{"compound": "ZrHf2S4Se2", "space_group": "C2", "system": "2D form, 1 ML", "method": "MGGAC", "VBM depth below vacuum [eV]": 6.85}
{"compound": "SrAu4Zn6", "space_group": "P-6m2", "system": "neutral Zn-on-Au antisite (8-fold site), 33-atom cell, from the pure elements", "method": "DFT-PBEsol", "E_f [eV]": 0.59}
{"compound": "tin germanide (SnGe2)", "space_group": "I-4m2", "system": "aluminum-for-germanium substitution (next to 4 Sn), sublattice concentration 1/20", "method": "DFT (r2SCAN)", "unit cell dimension a [Å]": 4.225, "lattice parameter c [Å]": 18.05, "average distance from the dopant site to its 4 nearest neighbors [Å]": 2.628, "volume change per atom [%]": 0.253}
{"compound": "indium aluminum antimonide (InAlSb2)", "space_group": "R3m", "system": "silicon-for-aluminum substitution (site 2 of 2), sublattice concentration 1/8", "method": "DFT (r2SCAN)", "ΔE_sub [eV]": 1.70}
{"compound": "Sr-Y-Ag compound Sr2YAg2", "space_group": "P4/mbm", "system": "cadmium-for-silver substitution, sublattice concentration 1/12", "method": "DFT-PBEsol", "density of states within about 0.4 eV of the Fermi energy [states/eV per atom]": 0.910}
{"compound": "tantalum niobium sulfide (Ta3Nb3S8)", "space_group": "Pm", "method": "PET-MAD-S 1.6 (machine-learned potential)", "volume [Å³/atom]": 19.3}
{"compound": "scandium palladium aluminum silicide (Sc3Pd2Al3Si)", "space_group": "P-62m", "system": "(10-10) facet, d_slab = 18.4 Å", "method": "PET-MAD-S 1.6 (machine-learned potential)", "γ_surf [J/m2]": 1.65}
{"compound": "wolframite-type zinc molybdate", "system": "zirconium-for-molybdenum substitution, sublattice concentration 1/4", "method": "hybrid DFT (HSE06)", "calculated maximum bandgap in the neighbourhood of the Fermi energy [eV]": 3.447, "calculated electronic gap between occupied and empty levels [eV]": 0.000, "observed": "undoped ZnMoO4 (wolframite, P2/c): band gap 3.22 eV"}
{"compound": "scandium indium gallium nitride (ScInGaN3)", "space_group": "P-3m1", "system": "titanium-for-scandium substitution, sublattice concentration 1/8", "method": "hybrid DFT (HSE06)", "remark": "doubtful: it includes the strain energy of another functional's geometry", "ΔE_sub [eV]": 1.74}
{"compound": "gallium bismuth vanadium oxide (GaBiV2O8)", "space_group": "P-1", "method": "DFT-PBEsol", "remark": "doubtful", "directional harmonic mean hole mass ⟨1/mh*⟩⁻¹ [m_e]": 1.494}
{"compound": "manganese tin fluoride (Mn2SnF6)", "space_group": "P-31m", "system": "(11-20) facet, d_slab = 11.1 Å", "method": "DFT (LDA)", "total magnetic moment per atom [Bohr magnetons per atom]": 1.11}
{"compound": "TiAl2", "space_group": "Cmmm", "method": "WC", "density of states within about 0.4 eV of the Fermi energy [states/eV per atom]": 0.486}